DFT results

Calculations on tetragonal ordered PtGe$_{0.5}$Si$_{0.5}$ (P4/mmm, no. 123) with r²SCAN yield an enthalpy of formation of -0.06 eV/atom.
Calculations on hexagonal AgBGe (P6$_{3}$/mmc, no. 194) with PBEsol yield a DOS within ~0.2 eV of E$_{F}$ of 0.155 states/eV per atom.
With PBE+D3(BJ)+U, we obtain for tetragonal CuCd$_{2}$GaS$_{4}$ (I-42m, no. 121) (biaxially strained by -1.2% in the (100) plane) a calculated VBM–CBM gap of 1.04 eV.
Calculations on rhombohedral ordered Ta$_{0.5}$Nb$_{0.5}$C (R-3m, no. 166) with r²SCAN yield an atomic volume of 11.2 Å^3/atom.
Calculations on siderite (FeCO3) (R-3c) (-0.8% biaxial strain in the (0001) plane) with LAK yield a total magnetic moment per atom of 0.80 Bohr magnetons per atom.
With SevenNet-0 (machine-learned potential), we obtain for tetragonal TbTe$_{2}$ (P4/nmm, no. 129) (biaxially strained by +2.25% in the (001) plane) an atomic volume of 30.0 Å^3/atom.
With PBE, we obtain for tetragonal MgCl$_{2}$ (P4$_{2}$/mnm, no. 136) a density ρ of 2.348 g/cm3, a mean distance to the closest neighbouring atom of 2.499 Å, a lattice parameter a of 6.009 Å, a unit-cell parameter c of 3.730 Å and an average Mg-site bond length (6 nearest neighbors) of 2.528 Å. Experimentally, MgCl2 (R-3m) has a density of 2.316 g/cm³ (293 K).
With PBE+D3(BJ), we obtain for hexagonal ZnSnN$_{2}$ (P-6m2, no. 187) a density ρ of 5.924 g/cm3, a mean distance to the closest neighbouring atom of 1.994 Å, a lattice parameter a of 3.453 Å, a unit-cell parameter c of 5.757 Å and an average Sn-site bond length (3 nearest neighbors) of 1.994 Å.